## Ga2 Mg1 P4 Sn1 [#82]
r2SCAN meta-GGA results
volume: 22.5 Å³/atom

## As3 C14 Cs2 [#2]
r²SCAN+rVV10 results
energy of formation: -0.11 eV/atom

## Bi2 Hf31 O88 Ti11 [#1]
HSE06 hybrid DFT results
theoretical band gap: 1.87 eV

## PtSi15O32 [C2/m]
DFT (PBEsol) results
shear modulus: 195 GPa
Young's modulus: 478 GPa